Calculated properties

crystal & case & theory & remark & result \\
\hline
interstitial O at the coincidence interface of tetragonal MoSi2(110) with β-Si3N4(0001) & 1 solute per 0.53 nm², 3:1 surface unit cell match, twist angle 29.9°, Si$_3$N$_4$ strain 3.1% and 2.8% & DFT (PBEsol) & the same calculation in r2SCAN missed its lab check; an idealized interface, with no sites tried inside the Si3N4; the fracture surfaces are metastable; holds only for this coverage, as the guest rebuilds the face; includes a transfer of charge that parted faces wouldn't have & change in ideal work of separation per segregant atom, Rice-Wang thermodynamic model, segregant on the Si$_3$N$_4$ fracture surface (negative if embrittling) 1.24 eV \\
Mo-segregated W(001)/TiN(001) coincidence interface & 1 solute per 0.80 nm², 8:9 surface unit cell match, twist angle 45°, TiN strain -0.2% and -0.2% & RPBE & the same calculation in r2SCAN missed its lab check; an idealized interface, with no sites tried inside the TiN & change in ideal work of separation per segregant atom, Rice-Wang thermodynamic model, segregant on the TiN fracture surface (negative if embrittling) 4.45 eV \\
Sb in hcp Ru at the symmetric tilt grain boundary with boundary plane (10$\bar{1}$2) and rotation axis [1$\bar{2}$10] & areal solute density 1/0.69 nm⁻² & RPBE & only its sign in r2SCAN was checked against measurements & change in ideal work of separation per segregant atom, Rice-Wang thermodynamic model, segregant remaining at its as-fractured site (negative if embrittling) -0.98 eV \\
Ag impurity at the Sigma 3 (111) symmetric tilt boundary about [1$\bar{1}$0] in bcc W & areal solute density 1/0.70 nm⁻² & r2SCAN meta-GGA & only its sign was checked against measurements & Rice-Wang change in work of separation per solute atom, solute at its most stable site on either fracture surface (negative if embrittling) -1.57 eV; change in work of separation per area, solute in the most favourable surface site on either side of the fracture -0.36 J/m² \\
Te at the coincidence boundary between Cu (111) and Ru (0001) & Γ = 1/0.72 atoms/nm², 13:12 interface supercell, twisted by 16.1°, Ru lattice strained -2.7% and -2.7% & RPBE & the same calculation in r2SCAN missed its lab check; an idealized interface, with no sites tried inside the Ru; the conductor would break within itself first & Δ(2γ_int) per solute atom in the Rice-Wang model, solute on the Cu fracture surface (negative = embrittling) -1.74 eV \\
La impurity at the Sigma 3 (111) symmetric tilt boundary about [1$\bar{1}$0] in bcc Mo & areal solute density 1/0.69 nm⁻² & RPBE & only its sign in r2SCAN was checked against measurements & Rice-Wang change in work of separation per solute atom, solute at its most stable site on either fracture surface (negative if embrittling) -3.14 eV \\
interstitial oxygen at the (112)/[1$\bar{1}$0] symmetric tilt boundary in MoSi$_2$ (C11b structure) & areal solute density 1/0.82 nm⁻² & DFT (PBEsol) & not checked against measurements & change in ideal work of separation per segregant atom, Rice-Wang thermodynamic model, segregant remaining at its as-fractured site (negative if embrittling) -1.81 eV \\
B at the coincidence interface of Cu(111) with Ti-terminated TiN(111) & one solute atom per 0.66 nm², matched at 4:3 surface cells, rotated by 30°, TiN strained by -2.4% and -2.4% & r2SCAN meta-GGA & this method missed its lab check; an idealized interface, with no sites tried inside the TiN; the conductor would break within itself first & change in ideal work of separation per segregant atom, Rice-Wang thermodynamic model, segregant on the TiN fracture surface (negative if embrittling) 0.47 eV; change in work of separation per unit area, solute on the TiN fracture surface 0.11 J/m² \\
Co substituting for Ti at the coincidence interface of C54 TiSi2(001) with Ta-terminated WC-type TaN(0001) & one solute atom per 1.38 nm², matched at 7:19 surface cells, rotated by 4.2°, TaN strained by -1.2% and -1.8%, with a the shortest axis and c the longest & r2SCAN meta-GGA & this method missed its lab check; an idealized interface, with no sites tried inside the TaN; may depend strongly on the coverage; the host has moments that may be an artifact; the fracture surfaces are metastable; the conductor would break within itself first & change in ideal work of separation per segregant atom, Rice-Wang thermodynamic model, segregant on the TaN fracture surface (negative if embrittling) 1.08 eV; change in work of separation per unit area, solute on the TaN fracture surface 0.13 J/m² \\
Y at the coincidence interface of Cu(111) with β-Si3N4(0001) & one solute atom per 0.50 nm², matched at 9:1 surface cells, rotated by 0°, Si3N4 strained by -0.3% and -0.3% & DFT (PBEsol) & the same calculation in r2SCAN missed its lab check; an idealized interface, with no sites tried inside the Si3N4; the conductor would break within itself first; the fracture surfaces are metastable & Δ(2γ_int) per solute atom in the Rice-Wang model, solute on the Cu fracture surface (negative = embrittling) -0.48 eV \\
interstitial B at the Σ9 (221)[1-10] symmetric tilt grain boundary in CsCl-type RuAl & one solute atom per 0.80 nm² & r2SCAN meta-GGA & not checked against measurements; the fracture surfaces are metastable & change in ideal work of separation per segregant atom, Rice-Wang thermodynamic model, segregant remaining at its as-fractured site (negative if embrittling) 0.21 eV; ΔW$_{sep}$ per unit area, no solute redistribution after cleavage 0.04 J/m²; E$_{FS}$^seg (interstitial site in bulk RuAl, solute unmoved by the cleavage, negative = binding) -1.57 eV \\
Co substituting for Si at the coincidence interface of tetragonal WSi2(110) with Ti-terminated TiN(111) & one solute atom per 0.71 nm², matched at 4:9 surface cells, rotated by 0.2°, TiN strained by 1.2% and 0.4% & DFT (PBEsol) & the same calculation in r2SCAN missed its lab check; an idealized interface, with no sites tried inside the TiN; the conductor would break within itself first & change in ideal work of separation per segregant atom, Rice-Wang thermodynamic model, segregant on the TiN fracture surface (negative if embrittling) 1.36 eV \\
Zn on the Si site at the (011) twin boundary in C54 TiSi$_2$ & area per solute 1.13 nm², axis convention a < b < c & r2SCAN meta-GGA & not checked against measurements; the fracture surfaces are metastable & Rice-Wang change in work of separation per solute atom, solute at its most stable site on either fracture surface (negative if embrittling) -0.92 eV; change in work of separation per area, solute in the most favourable surface site on either side of the fracture -0.13 J/m²; fracture-surface segregation energy, lowest over the sites of both surfaces, relative to substitutional solute in bulk TiSi$_2$ (negative = attractive) -1.12 eV \\
Si dopant at the coincident-lattice interphase boundary between Ir(111) and body-centred cubic Ta(110) & Γ = 1/0.77 atoms/nm², 6:5 interface supercell, twisted by 19.5°, Ta lattice strained 0.8% and -1.3% & RPBE & the same calculation in r2SCAN missed its lab check; an idealized interface, with no sites tried inside the Ta; the conductor would break within itself first & Δ(2γ_int) per solute atom in the Rice-Wang model, solute on the Ta fracture surface (negative = embrittling) -0.07 eV \\
Mg at the coincidence-site interface formed by Ru(0001) and 3C-SiC(111) with Si termination & 1 solute per 0.76 nm², 4:3 surface unit cell match, twist angle 30°, SiC strain 1.4% and 1.4% & DFT (PBEsol) & the same calculation in r2SCAN missed its lab check; an idealized interface, with no sites tried inside the SiC & Δ(2γ_int) per solute atom in the Rice-Wang model, solute on the Ru fracture surface (negative = embrittling) -0.71 eV \\